Computed values

- monoclinic ordered Na<sub>0.5</sub>Li<sub>1.5</sub>CO<sub>3</sub> (C2/m, no. 12), under 8 GPa: PBE+D3 harmonic mean of the directional hole effective masses 2.002 m₀
- defect chalcopyrite zinc thiogallate, ε<sub>biax</sub> = +1% in the (001) plane: SCAN harmonic mean of the directional hole effective masses 0.491 m₀
- trigonal AlGaBN<sub>3</sub> (P3m1, no. 156), under 12 GPa: DFT-r2SCAN harmonic mean of the directional hole effective masses 0.589 m₀
- MoSTe, two-dimensional crystal, uniaxial strain ε<sub>xx</sub> = -2%, x ∥ shortest lattice vector: DFT-PBE harmonic mean of the directional hole effective masses 3.781 m₀, E<sub>strained</sub> − E<sub>unstrained</sub> 4.498 meV atom⁻¹, 2D uniaxial stress σ (positive in tension) -2.201 N/m
- monoclinic Al<sub>2</sub>Ga<sub>4</sub>P<sub>3</sub>As<sub>3</sub> (Cm, no. 8), uniaxially strained by +2% along [010]: DFT-PBEsol harmonic mean of the directional hole effective masses 0.194 m₀
- NaCl-type cesium fluoride: DFT (LDA) harmonic mean of the directional hole effective masses 1.788 m₀
- trigonal ordered MoS<sub>0.5</sub>Se<sub>1.5</sub> (P3m1, no. 156), ε<sub>biax</sub> = +1% in the (0001) plane: GFN1-xTB (tight binding) (remark: doubtful: it relaxed to a cell whose proportions differ from the given one's by over 8%) harmonic mean of the directional hole effective masses 1.252 m₀, E<sub>strained</sub> − E<sub>unstrained</sub> 1.834 meV atom⁻¹, avg. in-plane stress (+ = tension) 1.517 GPa
- tetragonal Hf<sub>2</sub>SnBaO<sub>6</sub> (P4/mmm, no. 123): DFT-PBE (remark: doubtful) harmonic mean of the directional hole effective masses 1.443 m₀
- hexagonal LiO (P63/mmc), +1% uniaxial strain along [11-20], other dimensions held: DFT-PBE (remark: doubtful) harmonic mean of the directional hole effective masses 2.656 m₀
- orthorhombic Ti<sub>2</sub>HfBa<sub>3</sub>O<sub>9</sub> (Amm2, no. 38), uniaxially strained by +1.2% along [001]: DFT-PBEsol (remark: doubtful) harmonic mean of the directional hole effective masses 1.265 m₀
- monoclinic Cd<sub>4</sub>SiS<sub>6</sub> (Cc, no. 9), strained +3.6% in shear between [010] and [100]: DFT-PBE harmonic mean of the directional hole effective masses 0.923 m₀
- orthorhombic ordered Sn<sub>0.25</sub>Ge<sub>0.25</sub>Si<sub>0.5</sub>O<sub>2</sub> (Immm, no. 71), strained +4.5% in shear between [001] and [100]: DFT-PBE harmonic mean of the directional hole effective masses 1.350 m₀, E<sub>strained</sub> − E<sub>unstrained</sub> 5.658 meV atom⁻¹, τ 4.150 GPa
- monoclinic ordered In<sub>0.75</sub>Al<sub>0.25</sub>N (Cm, no. 8), ε<sub>biax</sub> = +1.5% in the (001) plane: RPBE harmonic mean of the directional hole effective masses 0.166 m₀, E<sub>strained</sub> − E<sub>unstrained</sub> 4.113 meV atom⁻¹, avg. in-plane stress (+ = tension) 2.929 GPa
- tetragonal NbTa<sub>2</sub>K<sub>3</sub>O<sub>9</sub> (P4/mmm, no. 123), strained +6.75% in shear between [100] and [001]: DFT-PBE (remark: doubtful) harmonic mean of the directional hole effective masses 1.473 m₀
- monoclinic TaPb<sub>2</sub>LaO<sub>6</sub> (C2/m, no. 12), ε<sub>biax</sub> = -3% in the (001) plane: DFT-PBEsol harmonic mean of the directional hole effective masses 0.838 m₀, E<sub>strained</sub> − E<sub>unstrained</sub> 13.65 meV atom⁻¹, avg. in-plane stress (+ = tension) -4.838 GPa
- K2Se3 (Cmc21), -3% biaxial strain in the (010) plane: DFT (LDA) harmonic mean of the directional hole effective masses 0.486 m₀, E<sub>strained</sub> − E<sub>unstrained</sub> 8.767 meV atom⁻¹, avg. in-plane stress (+ = tension) -1.784 GPa
- MgHgBe3S5 (R3m): DFT-PBEsol harmonic mean of the directional hole effective masses 0.749 m₀
- ZrTeO4 (Cmmm): LDA (VWN) harmonic mean of the directional hole effective masses 2.715 m₀
- tetragonal ZrBaO<sub>2</sub>Cl<sub>2</sub> (P4mm, no. 99), under 8 GPa: DFT-PBEsol (remark: doubtful) harmonic mean of the directional hole effective masses 1.493 m₀
- orthorhombic tantala (Ta<sub>2</sub>O<sub>5</sub>) (Pmmn, no. 59), uniaxially strained by -2.25% along [010]: DFT-r2SCAN harmonic mean of the directional hole effective masses 2.231 m₀, E<sub>strained</sub> − E<sub>unstrained</sub> 5.646 meV atom⁻¹, uniaxial tensile stress (negative in compression) -5.788 GPa
- orthorhombic ordered CsPbCl<sub>0.5</sub>Br<sub>2.5</sub> (Fmm2, no. 42), ε<sub>biax</sub> = -2.4% in the (010) plane: DFT-r2SCAN harmonic mean of the directional hole effective masses 0.262 m₀, E<sub>strained</sub> − E<sub>unstrained</sub> 6.287 meV atom⁻¹, avg. in-plane stress (+ = tension) -1.051 GPa
- monoclinic PtSnS<sub>4</sub> (P2/m, no. 10): r²SCAN+rVV10 harmonic mean of the directional hole effective masses 0.860 m₀
- double perovskite cesium sodium yttrium chloride, under 1.5 GPa: DFT (LDA) (remark: doubtful) harmonic mean of the directional hole effective masses 1.403 m₀
- monoclinic ZrHf<sub>2</sub>SiO<sub>8</sub> (P2, no. 3): DFT-PBE (remark: doubtful) harmonic mean of the directional hole effective masses 3.301 m₀